Computed values

Q: What does PBEsol give for an α-In2Se3-type monolayer of In2Se3 (at +4% biaxial strain, in a form with sixfold metals and the middle anion off-centre, on the polar form's lattice) (remark: not checked against measurements)?
A: The ΔE relative to the polar phase is 98.64 meV per 5-atom cell.

Q: What does PBEsol give for an α-In2Se3-type monolayer of Ga2Se2Te (Se-Ga-Se-Ga-Te from the bottom) (the polar form is the one with its fourfold metal below, in the reversed form with its fourfold metal above, on the polar form's lattice) (remark: not checked against measurements; the gap closes away from the polar form, so it's sensitive to the k-mesh)?
A: The ΔE relative to the polar phase is 28.30 meV per 5-atom cell.

Task: estimate the LDA result for an α-In2Se3-type monolayer of In2SeTe2 (Se-In-Te-In-Te from the bottom) (the polar form is the one with its fourfold metal below, in a form that is polar, but stacked as AbBaC, on its own relaxed lattice) (remark: not checked against measurements; rough, as the gap is nearly or fully closed; the gap closes away from the polar form, so it's sensitive to the k-mesh).
Answer: ΔE relative to the polar phase 7.67 meV per 5-atom cell

Q: What does r2SCAN+rVV10 give for an α-In2Se3-type monolayer of Ga2SeTe2 (Te-Ga-Se-Ga-Te from the bottom) (second-lowest form kept from a search in a 1×1 cell, on the polar form's lattice, space group Cm) (remark: not checked against measurements; the gap closes away from the polar form, so it's sensitive to the k-mesh; the polar form has no barrier to reversal; only roughly relaxed, and may have returned to the polar or another known form)?
A: The ΔE relative to the polar phase is -101.00 meV per 5-atom cell.